r²SCAN+U run on Fe₄Ti₂O₉ (space group P1, no. 1) finished: overpotential for the oxygen evolution reaction (OER) = 1.30 V, ΔG_O* − ΔG_OH* = 2.53 eV, Gibbs free energy of OH adsorption = 0.23 eV